Crystal, Space group, Functional, Maximum altermagnetic splitting ΔE_max [eV], Mean altermagnetic spin-splitting energy ⟨ΔE⟩ [eV], Stabilization energy of the best altermagnetic state over the best non-altermagnetic state [meV per magnetic atom]
LiMnCrF6, P-421m, r2SCAN+U, 0.29, 0.060, 1.7